Simulation summary

Crystal; Space group; Case; Functional; Remark; Result; observed
Rb₂TiCl₄Br₂; I4/mmm; -; HSE06; without LO-TO splitting; highest-frequency Γ mode without LO–TO splitting 338 cm⁻¹; -
CrCoPd₂; P4/mmm; -; MACE-MPA-0 (machine-learned potential); -; "elastic stiffness constant C44 113.4 GPa; Poisson's ratio (Voigt–Reuss–Hill average) 0.269; speed of sound (longitudinal, polycrystalline) 5.432 km s⁻¹; vt (polycrystal) 3.055 km s⁻¹; θD^el 419.7 K"; -
Ag8SF6; R-3; -; PBEsol; -; "elastic stiffness constant C44 11.99 GPa; Poisson's ratio (Voigt–Reuss–Hill average) 0.447; speed of sound (longitudinal, polycrystalline) 3.443 km s⁻¹; vt (polycrystal) 1.063 km s⁻¹; θD^el 144.5 K"; -
ordered Cd₀.₂₅Zn₀.₅Hg₀.₂₅Se₀.₇₅Te₀.₂₅; Cm; -; evGW@r2SCAN; -; computed energy band gap 1.02 eV; -
wurtzite beryllium oxide; P6₃mc; -; HSE06; -; computed energy band gap 9.53 eV; band gap = 10.4 eV
Ta₃Al₅; Pmmm; -; MACE-MPA-0 (machine-learned potential); -; "G_VRH 71.01 GPa; E_Hill 186.5 GPa; Poisson's ratio (Voigt–Reuss–Hill average) 0.313; speed of sound (longitudinal, polycrystalline) 5.494 km s⁻¹; vt (polycrystal) 2.864 km s⁻¹; θD^el 376.7 K"; -
NbV2Mo3; C2/m; -; r2SCAN; without LO-TO splitting; highest-frequency Γ mode without LO–TO splitting 273 cm⁻¹; -
Mg₄Pt₃AuGa₂; C2; biaxially strained by +1% in the (001) plane; r2SCAN; -; lowest Γ-point phonon frequency excluding acoustic modes (imaginary reported as negative) 48.99 cm⁻¹; -
YPtAuAg; F222; -; HSE06; -; computed energy band gap 0.00 eV; -
PtRh₃; P4/mmm; -; SCAN+rVV10; -; "N(E) within ~0.2 eV of EF 1.207 states/eV per atom; avg. Fermi velocity vF 4.570 10⁵ m/s"; -
ScInS₃; P2₁/m; -0.75% uniaxial strain parallel to [010]; r2SCAN+D3(BJ); -; volume 24.3 A^3/atom; -
GaAlBP₃; Imm2; -; RPA@r2SCAN; -; formation enthalpy -0.40 eV/atom; -
Y₂Rh₂PbSi; Imma; -; HSE03; -; computed energy band gap 0.00 eV; -
Bi3Sb2Te; P-3m1; -; LDA; -; formation enthalpy -0.03 eV/atom; -
Cu3In2FeS6; C2; -; mBEEF; "not the ground state; doubtful: it includes the strain energy of another functional's geometry"; ΔE_mix vs. P-4m2 CuInS₂ and P-4m2 CuFeS₂ -70.11 meV atom⁻¹; -
FeSi; Pm-3m; +2% biaxial strain in the (111) plane, other dimensions held; PET-MAD-S 1.6 (machine-learned potential); -; lowest Γ-point phonon frequency excluding acoustic modes (imaginary reported as negative) 299.8 cm⁻¹; -
TiVGe; P4/nmm; -; r2SCAN+SOC; -; computed energy band gap 0.00 eV; -
Mn2CoSn; F-43m; -2% biaxial strain in the (111) plane; WC; -; computed energy band gap 0.00 eV; -
ScMg₂; Cmcm; -; HSEsol; -; N(E) within ~0.2 eV of EF 0.519 states/eV per atom; -
Y2PtPd; Fm-3m; -; PBEsol; -; "lowest Γ-point phonon frequency excluding acoustic modes (imaginary reported as negative) 59.55 cm⁻¹; electron-phonon coupling constant λ 0.354; electron mean free path at 300 K 8.404 nm"; -
MnAlF5; Immm; +2.4% biaxial strain in the (100) plane, other dimensions held; PBEsol; without LO-TO splitting; highest-frequency Γ mode without LO–TO splitting 655 cm⁻¹; -
Ba2CoSn; R3m; -; PBEsol; -; "speed of sound (longitudinal, polycrystalline) 2.076 km s⁻¹; vt (polycrystal) 0.942 km s⁻¹; θD^el 93.86 K"; -
Ta₈Al; I4/mmm; biaxially strained by +0.5% in the (001) plane; PET-OMAD-S (machine-learned potential); -; volume 17.5 A^3/atom; -
IrRhPt₄Al₄; C2/m; -; PBEsol; -; volume 15.0 A^3/atom; -